First-principles data

Compound; System; Theory; Remark; Φ_bare [eV]
clean iridium (111) surface; ordered monolayer of the alcohol C18H38O (R-OH → RO* + ½ H2, R = octadecyl), 1-molecule cell, 3.93 molecules/nm²; r2SCAN+rVV10 on rev-vdW-DF2 geometries; not checked against measurements; 5.63